compound  space group  system  functional  remark  result
(21-1)-oriented monoclinic TaWB₂ surface  P2₁/m, monoclinic  -  r2SCAN  on (21−1), next to Ta and W  activation barrier Ea for dissociative adsorption of N₂(g) calculated with the r2SCAN functional 0.45 eV
(21-1)-oriented monoclinic TaMoB₂ surface  P2₁/m, monoclinic  -  r2SCAN  on (21−1), next to Ta  activation barrier Ea for dissociative adsorption of N₂(g) calculated with the r2SCAN functional 0.28 eV
(100)-oriented cubic ThMnNi₄ surface  F-43m, cubic  -  r2SCAN  on (100), next to Mn, Ni and Th  activation barrier Ea for dissociative adsorption of N₂(g) calculated with the r2SCAN functional 0.82 eV; energy barrier for N₂ dissociation from the molecularly adsorbed state (r²SCAN) 1.61 eV; ETS(N₂ dissociation, r²SCAN) 0.82 eV; final-state energy for N₂ dissociation onto adjacent sites (r2SCAN) -0.93 eV
Y2CoRuGa2  Pmc21  (011) surface  r2SCAN  on the first side of (011), with the saddle 0.58 eV below the gas  activation barrier Ea for dissociative adsorption of N₂(g) calculated with the r2SCAN functional 0.00 eV